DFT results

We ran scalar-relativistic LDA on an isolated neutral Zr–Pt atom pair (lowest-energy state found, with respect to the isolated atoms) (remark: not checked against measurements) and found that its pair potential V(r) at r = 0.8 Å is 654.1 eV, its pair potential V(r) at r = 0.9 Å is 389.5 eV and its pair potential V(r) at r = 1 Å is 234.1 eV.